Calculated properties

According to DFT (PBEsol), Pb3Sn3S2Se4 (C2) has an average nearest-neighbor distance around Pb (CN = 6) of 3.010 Å and an average nearest-neighbor distance around Sn (CN = 6) of 2.947 Å.